Computed values

When FeCo(110) [Pm-3m] with a BN(110) [F-43m] overlayer is calculated with r2SCAN+rVV10 (remark: this method missed its lab check), the out-of-plane static permittivity of the film's bulk crystal is 6.94 and the high-frequency relative permittivity ε∞ of the film's bulk crystal along the interface normal is 4.47.
We ran r2SCAN+rVV10 on W(111) [Im-3m] with a La₂O₃(0001) [P-3m1] overlayer (remark: this method missed its lab check) and found that its out-of-plane static permittivity of the film's bulk crystal is 24.9 and its high-frequency relative permittivity ε∞ of the film's bulk crystal along the interface normal is 4.42.
We ran r2SCAN+rVV10 on Fe(110) [Im-3m] with a BaF₂(110) [Fm-3m] overlayer (remark: this method missed its lab check) and found that its out-of-plane static permittivity of the film's bulk crystal is 7.33 and its high-frequency relative permittivity ε∞ of the film's bulk crystal along the interface normal is 2.30.
We ran r2SCAN+rVV10 on Ti(10-10) [P6₃/mmc] with an AlN(11-20) [P6₃mc] overlayer, which rearranged (remark: this method missed its lab check) and found that its out-of-plane static permittivity of the film's bulk crystal is 7.74 and its high-frequency relative permittivity ε∞ of the film's bulk crystal along the interface normal is 4.19.